Within r2SCAN+rVV10, a film, in (110) orientation, of NbO (slab thickness of about 10 Å) is found to have a DOS near E_F (about ±0.2 eV) of 0.554 states/eV per atom.